## Cd2InKS2Se2 in Fmm2, No. 42
PET-OMat-S+D3(BJ) (machine-learned potential) results
lowest optical phonon frequency at Γ (imaginary shown as negative): 41.52 cm-1

## CoV2O6 (cobalt(II) metavanadate) in C2/m, No. 12
r2SCAN results
lowest optical phonon frequency at Γ (imaginary shown as negative): 64.89 cm-1

## PoAlGaO4 in I-4m2
r2SCAN results
lowest optical phonon frequency at Γ (imaginary shown as negative): 42.40 cm-1
average electronic part of the relative permittivity: 3.505
n_avg (long-wavelength limit, mean over directions): 1.872

## TiAu4Zn3 in P4/mmm
PBEsol results
lowest optical phonon frequency at Γ (imaginary shown as negative): 31.58 cm-1